First-principles data

[DFT (PBEsol)] TiMoN₂ (P3̄m1), (101̄0) face, 9.8 Å film: average DOS within approximately ±0.2 eV of the Fermi level = 0.441 states/eV per atom
[DFT (PBEsol)] WC-type NbN, (112̄0) face, 10.3 Å film: average DOS within approximately ±0.2 eV of the Fermi level = 0.466 states/eV per atom
[DFT (PBE)] CrB-type NbB (Cmcm): average DOS within approximately ±0.2 eV of the Fermi level = 0.243 states/eV per atom
[r2SCAN meta-GGA] TaWN2 (P3m1), (11-20) surface, 4.5 Å film: average DOS within approximately ±0.2 eV of the Fermi level = 0.320 states/eV per atom
[rev-vdW-DF2] AuCuSn₂ (P3̄m1): average DOS within approximately ±0.2 eV of the Fermi level = 0.339 states/eV per atom, mean Fermi speed = 10.99 10⁵ m/s
[PW91] CrSi₂ (I4/mmm) (remark: doubtful): average DOS within approximately ±0.2 eV of the Fermi level = 0.098 states/eV per atom
[optB88-vdW] PdAu (P6̄m2), (112̄0) face, 8.4 Å film: average DOS within approximately ±0.2 eV of the Fermi level = 0.919 states/eV per atom
[LDA (VWN)] MoIr₃ (Pm3̄m), (111) face, 6.7 Å film: average DOS within approximately ±0.2 eV of the Fermi level = 0.693 states/eV per atom
[DFT (PBEsol)] VNiSi (F4̄3m), (110) face, 3.8 Å film (remark: doubtful): average DOS within approximately ±0.2 eV of the Fermi level = 0.419 states/eV per atom, spin polarization around the Fermi energy = 45.58 %
[PW91] ordered Zr₀.₅Ti₀.₅N (P6̄m2), (112̄0) face, 6.1 Å film: average DOS within approximately ±0.2 eV of the Fermi level = 0.550 states/eV per atom
[DFT (PBEsol)] Zr2NbCN2 (Imm2), (010) surface, 4.5 Å film: average DOS within approximately ±0.2 eV of the Fermi level = 0.422 states/eV per atom
[r2SCAN+D4] LiIn (Pm3̄m), (110) face, 9.4 Å film (remark: doubtful): average DOS within approximately ±0.2 eV of the Fermi level = 0.256 states/eV per atom
[DFT-LDA] rutile-type CrO₂, (001) face, 7.2 Å film: average DOS within approximately ±0.2 eV of the Fermi level = 0.219 states/eV per atom, maximum local spin moment = 2.501 μB
[RPBE] LaNiBN (P4/nmm), (001) face, 14.9 Å film: average DOS within approximately ±0.2 eV of the Fermi level = 0.555 states/eV per atom
[revPBE] ordered NbAs₀.₅P₀.₅ (Imm2), (010) face, 5.1 Å film: average DOS within approximately ±0.2 eV of the Fermi level = 0.930 states/eV per atom
[DFT (PBE)] Hf₂Ag (I4/mmm), (001) face, 17.7 Å film: average DOS within approximately ±0.2 eV of the Fermi level = 1.077 states/eV per atom